First-principles data

1. CrRuVZr (P4mm, no. 99): r2SCAN (remark: doubtful) mass per unit volume 8.076 g/cc, mean nearest-neighbour distance 2.656 Å, lattice constant a 3.095 Å, length of lattice vector c 6.338 Å, average of the 8 shortest interatomic distances from the V site 2.617 Å
2. Ta2W4Nb (R-3m): r2SCAN mass per unit volume 16.97 g/cc, mean nearest-neighbour distance 2.749 Å, lattice constant a 4.542 Å, length of lattice vector c 19.56 Å, average of the 8 shortest interatomic distances from the Nb site 2.787 Å
3. Au2SnY (I4/mmm, no. 139): r2SCAN mass per unit volume 11.65 g/cc, mean nearest-neighbour distance 3.031 Å, lattice constant a 4.952 Å, length of lattice vector c 6.993 Å, average of the 14 shortest interatomic distances from the Au site 3.232 Å
4. Cu2InMg3 (P4/mmm, no. 123): r2SCAN mass per unit volume 4.921 g/cc, mean nearest-neighbour distance 2.767 Å, min. In–1NN distance 3.098 Å
5. LiAlCl4 (I-4): HSE06 mass per unit volume 1.658 g/cc, mean nearest-neighbour distance 2.188 Å, lattice constant a 5.954 Å, length of lattice vector c 9.929 Å, average of the 4 shortest interatomic distances from the Li site 2.392 Å
6. AgC2F6O6SSe (P1, no. 1): r²SCAN+D3(BJ) mass per unit volume 3.131 g/cc, mean nearest-neighbour distance 1.476 Å, lattice constant a 4.968 Å, unit-cell edge length b 5.119 Å, length of lattice vector c 10.84 Å, mean separation ⟨d⟩ between sulfur and its 3 closest neighbors 1.457 Å
7. BaP2Pd (Cmcm, no. 63): PBEsol mass per unit volume 6.245 g/cc, mean nearest-neighbour distance 2.618 Å, lattice constant a 4.580 Å, unit-cell edge length b 16.51 Å, length of lattice vector c 4.298 Å, mean first-shell distance at the P site 2.460 Å
8. Sc2Si (P4/nmm, no. 129): r2SCAN mass per unit volume 3.219 g/cc, mean nearest-neighbour distance 2.808 Å, lattice constant a 4.054 Å, length of lattice vector c 7.407 Å, mean first-shell distance at the Sc site 2.875 Å
9. tetragonal perovskite O3SrZr: r2SCAN mass per unit volume 5.412 g/cc, mean nearest-neighbour distance 2.196 Å, lattice constant a 5.771 Å, length of lattice vector c 8.358 Å, mean separation ⟨d⟩ between strontium and its 12 closest neighbors 2.922 Å; vs expt.: density 5.3 g/cm³ (tetragonal perovskite, 1173 K, theoretical density), a = 5.85, c = 8.295 Å (tetragonal, high-temperature form, above 900 C)
10. N3Nb2Ta (P63mc, no. 186): r2SCAN mass per unit volume 8.654 g/cc, mean nearest-neighbour distance 1.973 Å, lattice constant a 3.163 Å, length of lattice vector c 18.10 Å, average of the 4 shortest interatomic distances from the Nb site 2.081 Å
11. HfN2NbTi2 (Pm, no. 6): r2SCAN mass per unit volume 8.203 g/cc, mean nearest-neighbour distance 2.118 Å, lattice constant a 4.956 Å, unit-cell edge length b 3.082 Å, length of lattice vector c 5.237 Å, β (conventional cell) 90.95 degrees
12. F6In2MnZn (Fm-3m, no. 225), -2% biaxial strain parallel to (110): HSE06 mass per unit volume 5.262 g/cc, mean nearest-neighbour distance 2.226 Å, min. In–1NN distance 2.900 Å, largest In–ligand distance in the first coordination shell 3.042 Å, lattice strain Δd/d0 of the (110) planes 2.179 %
13. Cs3KLi4O4 (P1): r2SCAN mass per unit volume 2.933 g/cc, mean nearest-neighbour distance 2.119 Å, lattice constant a 6.002 Å, unit-cell edge length b 7.474 Å, length of lattice vector c 7.480 Å, mean first-shell distance at the Li site 1.759 Å
14. Ge5Sn3 (P-43m, no. 215): r2SCAN mass per unit volume 5.476 g/cc, mean nearest-neighbour distance 2.559 Å, lattice constant a 6.019 Å, mean separation ⟨d⟩ between germanium and its 4 closest neighbors 2.588 Å, mean separation ⟨d⟩ between tin and its 4 closest neighbors 2.640 Å
15. OZn (F-43m, no. 216), [001] axis strained uniaxially by -2.4%: HSE06 mass per unit volume 5.684 g/cc, mean nearest-neighbour distance 1.977 Å, min. O–1NN distance 1.977 Å, largest O–ligand distance in the first coordination shell 1.977 Å, mean transverse normal strain 1.031 %; vs expt.: unstrained OZn (zincite, P63mc): density 5.6 g/cm³
16. Na2BaSrSb2 (P-4m2): HSE06 mass per unit volume 3.636 g/cc, mean nearest-neighbour distance 3.352 Å, lattice constant a 5.498 Å, length of lattice vector c 7.774 Å, average of the 8 shortest interatomic distances from the Sb site 3.367 Å
17. CsF5Sr2 (I4/mmm, no. 139): r2SCAN mass per unit volume 4.213 g/cc, mean nearest-neighbour distance 2.471 Å, lattice constant a 4.718 Å, length of lattice vector c 14.27 Å, average of the 5 shortest interatomic distances from the Sr site 2.366 Å
18. AuBr3CsRb3 (Amm2, no. 38): r2SCAN mass per unit volume 3.946 g/cc, mean nearest-neighbour distance 3.474 Å, lattice constant a 4.956 Å, unit-cell edge length b 14.09 Å, length of lattice vector c 9.955 Å, mean separation ⟨d⟩ between cesium and its 6 closest neighbors 3.583 Å
19. ScIrFeGa (F-43m): r2SCAN mass per unit volume 10.11 g/cc, mean nearest-neighbour distance 2.684 Å, lattice constant a 6.200 Å, average of the 8 shortest interatomic distances from the Fe site 2.684 Å
20. half-Heusler GePtTi (F-43m, no. 216), [001] axis strained uniaxially by +2%: HSE06 mass per unit volume 9.995 g/cc, mean nearest-neighbour distance 2.573 Å, min. Pt–1NN distance 2.573 Å, largest Pt–ligand distance in the first coordination shell 2.573 Å, mean transverse normal strain -0.735 %
21. AlGe2In3S2 (C2, no. 5): HSE06 mass per unit volume 4.584 g/cc, mean nearest-neighbour distance 2.471 Å, lattice constant a 13.35 Å, unit-cell edge length b 5.976 Å, length of lattice vector c 5.827 Å, β (conventional cell) 115.1 degrees
22. Zr2MgAl (Pmmm): r2SCAN mass per unit volume 4.723 g/cc, mean nearest-neighbour distance 3.025 Å, lattice constant a 3.100 Å, unit-cell edge length b 4.155 Å, length of lattice vector c 6.379 Å, average of the 12 shortest interatomic distances from the Mg site 3.103 Å
23. AgSe3Ta (Cmcm, no. 63): r2SCAN mass per unit volume 8.163 g/cc, mean nearest-neighbour distance 2.619 Å, lattice constant a 3.544 Å, unit-cell edge length b 14.70 Å, length of lattice vector c 8.213 Å, mean first-shell distance at the Se site 2.958 Å
24. InGa2BSb3P (Cm): r2SCAN mass per unit volume 5.421 g/cc, mean nearest-neighbour distance 2.371 Å, lattice constant a 13.88 Å, unit-cell edge length b 4.117 Å, length of lattice vector c 7.188 Å, β (conventional cell) 99.48 degrees
25. Cs4H4PdPt (Cmmm, no. 65): HSE06 mass per unit volume 5.059 g/cc, mean nearest-neighbour distance 2.289 Å, lattice constant a 6.395 Å, unit-cell edge length b 13.44 Å, length of lattice vector c 6.396 Å, mean separation ⟨d⟩ between palladium and its 2 closest neighbors 1.697 Å
26. AlBr5ClRb (P1, no. 1): r2SCAN mass per unit volume 2.975 g/cc, mean nearest-neighbour distance 2.445 Å, lattice constant a 6.192 Å, unit-cell edge length b 6.856 Å, length of lattice vector c 7.421 Å, average Br nearest-neighbor distance 2.356 Å
27. ceria (CeO2), [001] axis strained uniaxially by -1.5%: r2SCAN mass per unit volume 7.179 g/cc, mean nearest-neighbour distance 2.347 Å, min. Ce–1NN distance 2.347 Å, largest Ce–ligand distance in the first coordination shell 2.347 Å, mean transverse normal strain 0.346 %; vs expt.: unstrained CeO2 (cubic, Fm-3m): density 7.28 g/cm³ (theoretical density)
28. IrNaS2 (P3m1, no. 156): HSE06 mass per unit volume 5.976 g/cc, mean nearest-neighbour distance 2.469 Å, lattice constant a 3.646 Å, length of lattice vector c 6.743 Å, mean first-shell distance at the Na site 2.690 Å
29. LaPb2 (I41/amd, no. 141): r2SCAN mass per unit volume 9.060 g/cc, mean nearest-neighbour distance 3.167 Å, lattice constant a 4.501 Å, length of lattice vector c 20.02 Å, average of the 3 shortest interatomic distances from the Pb site 3.005 Å
30. AlCaInO4 (P21/m, no. 11): r2SCAN mass per unit volume 4.808 g/cc, mean nearest-neighbour distance 2.014 Å, lattice constant a 6.002 Å, unit-cell edge length b 3.942 Å, length of lattice vector c 7.370 Å, β (conventional cell) 103.0 degrees
31. MoNb2Ni3Ru3W3 (P-1, no. 2): r2SCAN mass per unit volume 12.83 g/cc, mean nearest-neighbour distance 2.681 Å, lattice constant a 5.409 Å, unit-cell edge length b 5.426 Å, length of lattice vector c 6.657 Å, mean separation ⟨d⟩ between molybdenum and its 12 closest neighbors 2.700 Å
32. Ti6Hf2NbIn3 (Cmmm): r2SCAN mass per unit volume 7.843 g/cc, mean nearest-neighbour distance 2.847 Å, lattice constant a 4.790 Å, unit-cell edge length b 14.46 Å, length of lattice vector c 6.610 Å, mean separation ⟨d⟩ between niobium and its 8 closest neighbors 2.819 Å